vdW-DF-C09 gives an atomically thin sheet of monoclinic F6MgMo in C2/m (number of layers: 2) a magnetic moment of 0.25 Bohr magnetons per atom. DFT-PBEsol predicts that the (0001) face of trigonal CoCu2Ni2 in P-3m1 (slab thickness = 10.2 Å) has a magnetic moment of 0.55 Bohr magnetons per atom. MS1 gives orthorhombic Ca3FeN3 in Cmcm a magnetic moment of 0.43 Bohr magnetons per atom. DFT-r2SCAN predicts that rhombohedral Co2Ni5Pd in R3m has a magnetic moment of 0.96 Bohr magnetons per atom.